| Compound | Symmetry | Case | Functional | Work function [eV] |
|---|---|---|---|---|
| AgCuSe2 | C2/m | (100) surface | r2SCAN+rVV10 | 5.45 |